Compound	Symmetry	Case	Functional	Remark	Result
TaNbP2	Imm2	+1% uniaxial strain along [100]	r2SCAN	-	strain-induced change in total energy 1.108 meV per atom; σ (uniaxial, tension positive) 2.349 GPa
PtS	P42/mmc	+3% biaxial strain in the (100) plane	GFN1-xTB (tight binding)	-	strain-induced change in total energy 12.83 meV per atom; mean in-plane normal stress in the tension-positive convention 3.551 GPa
ordered Sc₀.₅Al₀.₅N	No. 166	(101̄0) plane strained biaxially by +3.6%, remaining dimensions unchanged	MACE-MPA-0 (machine-learned potential)	-	strain-induced change in total energy 40.13 meV per atom; mean in-plane normal stress in the tension-positive convention 16.43 GPa
beta-GaN	-	+1.5% biaxial strain parallel to (001)	PBE+D3(BJ)	doubtful: it includes the strain energy of another functional's geometry	strain-induced change in total energy 7.052 meV per atom
tetragonal SrHfO₃	-	+0.75% uniaxial strain parallel to [100]	PET-OMat-S (machine-learned potential)	-	strain-induced change in total energy 0.529 meV per atom; σ (uniaxial, tension positive) 1.602 GPa
MgSiO₃ ilmenite	-	ε = +2% along [0001], all other strain components zero	PBEsol	-	strain-induced change in total energy 3.692 meV per atom; σ (uniaxial, tension positive) 6.603 GPa
Cu₆SeS₅	No. 156	[0001]–[11̄00] shear strain: +3%	PET-MAD-S 1.6 (machine-learned potential)	-	strain-induced change in total energy 0.472 meV per atom; τ_shear 0.329 GPa
CrTi₂VC₄	No. 12	(100) plane strained biaxially by +1.6%, remaining dimensions unchanged	GFN1-xTB (tight binding)	-	strain-induced change in total energy 9.330 meV per atom; mean in-plane normal stress in the tension-positive convention 9.156 GPa